When Y3Ru2Cd (P4/mmm) is calculated with r²SCAN, the heat of formation is -0.40 eV atom⁻¹.